Simulation summary

tetragonal Hf5Zr2C7 (space group No. 139) by PET-OMat-S (machine-learned potential) -> ΔHf -0.98 eV atom⁻¹